DFT results

## Cu2SnGeO4 [P-3m1]
PBE results
crystal density: 5.486 g cm⁻³
mean distance to the closest neighbouring atom: 1.938 Å
unit-cell parameter a: 3.381 Å
lattice constant c: 11.69 Å
average Sn-site bond length (6 nearest neighbors): 2.261 Å

## monoclinic Lu2HfSiO7 [#8]
PBEsol results
crystal density: 7.190 g cm⁻³
mean distance to the closest neighbouring atom: 1.852 Å
unit-cell parameter a: 6.711 Å
length of lattice vector b: 9.042 Å
lattice constant c: 5.187 Å
angle between the a and c axes of the conventional cell: 101.2 degrees

## VO2Br [P4/mmm]
PBE results
crystal density: 3.949 g cm⁻³
mean distance to the closest neighbouring atom: 2.011 Å
unit-cell parameter a: 3.645 Å
lattice constant c: 5.153 Å
average V-site bond length (4 nearest neighbors): 1.823 Å

## AuHg3 [Pm-3m]
PBEsol results
crystal density: 16.07 g cm⁻³
mean distance to the closest neighbouring atom: 3.079 Å
unit-cell parameter a: 4.354 Å
average Hg-site bond length (12 nearest neighbors): 3.079 Å

## monoclinic TiSiO4 [#5]
PBE results
crystal density: 1.838 g cm⁻³
mean distance to the closest neighbouring atom: 1.680 Å
unit-cell parameter a: 5.644 Å
length of lattice vector b: 9.776 Å
lattice constant c: 9.167 Å
angle between the a and c axes of the conventional cell: 90.00 degrees

## tetragonal ordered MgZr0.5Ti0.5O3 [#123]
PBE results
crystal density: 3.748 g cm⁻³
mean distance to the closest neighbouring atom: 2.120 Å
unit-cell parameter a: 5.603 Å
lattice constant c: 4.004 Å
average Mg-site bond length (12 nearest neighbors): 2.812 Å

## orthorhombic K2S3 [#62]
PBEsol results
crystal density: 2.197 g cm⁻³
mean distance to the closest neighbouring atom: 2.503 Å
unit-cell parameter a: 13.48 Å
length of lattice vector b: 9.088 Å
lattice constant c: 4.304 Å
average distance from the S site to its first coordination shell: 2.104 Å
observed: K2S3 (Cmc21): density = 2.14 g/cm³

## monoclinic MoReC2Te2 [#10]
LDA results
crystal density: 9.166 g cm⁻³
mean distance to the closest neighbouring atom: 2.232 Å
unit-cell parameter a: 5.556 Å
length of lattice vector b: 3.149 Å
lattice constant c: 6.188 Å
angle between the a and c axes of the conventional cell: 110.1 degrees